First-principles data

When rhombohedral Mg2SSe in R-3m is calculated with DFT (PBEsol), the minimum optical phonon frequency ω_min at the Γ point (imaginary modes negative) is 136.1 1/cm, the average κL at room temperature is 5.520 W/m-K, the c-axis lattice thermal conductivity at room temperature is 5.757 W/m-K and the isotropic average of the lattice thermal conductivity tensor at room temperature in the absence of isotopic disorder is 5.683 W/m-K.
When AuAgSn4 in P2/m is calculated with vdW-DF-cx, the minimum optical phonon frequency ω_min at the Γ point (imaginary modes negative) is 35.51 1/cm.
When BaPdLiGa in R3m (on the lattice of BaPdCuGa) is calculated with hybrid DFT (HSE06), the minimum optical phonon frequency ω_min at the Γ point (imaginary modes negative) is 39.09 1/cm.
We ran PET-OMat-S (machine-learned potential) on tetragonal WCu3As2 in P-4m2 and found that its minimum optical phonon frequency ω_min at the Γ point (imaginary modes negative) is 65.62 1/cm.
We ran AM05 on RbLaF4 in P4/mmm and found that its minimum optical phonon frequency ω_min at the Γ point (imaginary modes negative) is 80.77 1/cm.
When monoclinic Cd3AsClI2 in Pm is calculated with DFT (r2SCAN), the minimum optical phonon frequency ω_min at the Γ point (imaginary modes negative) is 22.76 1/cm.
We ran PET-OMat-S (machine-learned potential) on tetragonal TaZr2Si2 in P4/mbm and found that its minimum optical phonon frequency ω_min at the Γ point (imaginary modes negative) is 100.1 1/cm.
When orthorhombic VW3 in Cmmm is calculated with DFT (PBEsol), the minimum optical phonon frequency ω_min at the Γ point (imaginary modes negative) is 98.61 1/cm.
When tetragonal ZnAuPd in I4mm is calculated with hybrid DFT (HSE06), the minimum optical phonon frequency ω_min at the Γ point (imaginary modes negative) is 100.6 1/cm.
We ran DFT (r2SCAN) on tetragonal Pd3Sc2Ca in P4/mmm and found that its minimum optical phonon frequency ω_min at the Γ point (imaginary modes negative) is 60.85 1/cm.
We ran DFT (PBEsol) on orthorhombic Ni2Rb3CsO4 in Amm2 and found that its minimum optical phonon frequency ω_min at the Γ point (imaginary modes negative) is 44.94 1/cm.
When tetragonal Cs2SCl4Br2 in I4/mmm is calculated with PET-OMat-S+D3(BJ) (machine-learned potential), the minimum optical phonon frequency ω_min at the Γ point (imaginary modes negative) is 44.91 1/cm.
We ran DFT (PBEsol) on hexagonal CdCaSi in P6_3/mmc and found that its minimum optical phonon frequency ω_min at the Γ point (imaginary modes negative) is -107.3 1/cm.
When monoclinic Ni6Zr2HfSc3 in C2/m is calculated with PET-MAD-S 1.6 (machine-learned potential), the minimum optical phonon frequency ω_min at the Γ point (imaginary modes negative) is 10.64 1/cm.
We ran HISS on tetragonal SnFr2Cl4 in I4/mmm and found that its minimum optical phonon frequency ω_min at the Γ point (imaginary modes negative) is -94.51 1/cm.
When Bi2Te3-type indium(III) telluride (under uniaxial strain of +2.4% in the [0001] direction, other dimensions fixed) is calculated with rVV10, the minimum optical phonon frequency ω_min at the Γ point (imaginary modes negative) is -31.17 1/cm.
When rhombohedral BeRb2Cs2AsP in R3m (under biaxial strain of +2.25% in the (0001) plane) is calculated with r2SCAN+D3(BJ)-ATM, the minimum optical phonon frequency ω_min at the Γ point (imaginary modes negative) is 28.64 1/cm, the mean electronic dielectric constant ε∞ is 4.344 and the directionally averaged long-wavelength refractive index is 2.084.
We ran DFT (PBEsol) on orthorhombic AlIn3As3Sb in Pmm2 and found that its minimum optical phonon frequency ω_min at the Γ point (imaginary modes negative) is 38.79 1/cm.
We ran DFT (r2SCAN) on rhombohedral Zn2Mg3S5 in R3m and found that its minimum optical phonon frequency ω_min at the Γ point (imaginary modes negative) is 48.21 1/cm, its mean electronic dielectric constant ε∞ is 4.380, its directionally averaged long-wavelength refractive index is 2.093 and its linear birefringence (e-ray index minus o-ray index) is -0.038.
We ran DFT (PBEsol) on orthorhombic Ge4Se2STe in Cmmm and found that its minimum optical phonon frequency ω_min at the Γ point (imaginary modes negative) is -88.29 1/cm.
When NaBiZr2O6 in Imm2 is calculated with MACE-MPA-0 (machine-learned potential), the minimum optical phonon frequency ω_min at the Γ point (imaginary modes negative) is -46.81 1/cm.
When trigonal Ga2InYN4 in P3m1 is calculated with PET-OMat-S (machine-learned potential), the minimum optical phonon frequency ω_min at the Γ point (imaginary modes negative) is 61.16 1/cm, the average κL at room temperature is 23.06 W/m-K, the lattice thermal conductivity κ⊥ (normal to c) at room temperature is 27.92 W/m-K, the c-axis lattice thermal conductivity at room temperature is 13.34 W/m-K and the isotropic average of the lattice thermal conductivity tensor at room temperature in the absence of isotopic disorder is 23.52 W/m-K.
We ran DFT (r2SCAN) on rhombohedral Al3PtTi2 in R-3m and found that its minimum optical phonon frequency ω_min at the Γ point (imaginary modes negative) is 96.94 1/cm.
We ran PET-MAD-S 1.6 (machine-learned potential) on cubic titanium carbide (-1% strain applied along the [111] axis) and found that its minimum optical phonon frequency ω_min at the Γ point (imaginary modes negative) is 473.4 1/cm.